Computed values

[transition-state theory with Eckart tunneling on PBE0-D3(BJ)//ωB97X-D3(BJ)] homogeneous gas-phase protolytic reaction between RhCl(CO)₂ and CH₃CH₂OH producing Rh(CH₃CH₂O)(CO)₂ and HCl (remark: the same calculation in ωB97M-V missed its lab check on rates): log₁₀ of the second-order rate constant (cm³ molecule⁻¹ s⁻¹) in the infinite-pressure limit at 100 °C = -19.7, log₁₀ of the second-order rate constant (cm³ molecule⁻¹ s⁻¹) in the infinite-pressure limit at 200 °C = -18.7, log₁₀ of the second-order rate constant (cm³ molecule⁻¹ s⁻¹) in the infinite-pressure limit at 300 °C = -18.1, log₁₀ of the second-order rate constant (cm³ molecule⁻¹ s⁻¹) in the infinite-pressure limit at 400 °C = -17.7